Computed values

With rev-vdW-DF2, we obtain for CH3CH2OH adsorbed on Mo(110) precovered with 2.3 (EtCp) per nm² (1.75 nm² cell) (remark: this method missed its lab check on clean surfaces) an E_ads (negative if bound) of -0.48 eV. With RPBE//rev-vdW-DF2, we obtain for HI* on CO-precovered Ru(0001), 9.8 CO nm⁻² (supercell area of 1.02 nm²) (remark: the same calculation in rev-vdW-DF2 missed its lab check on clean surfaces) an E_ads (negative if bound) of 0.54 eV.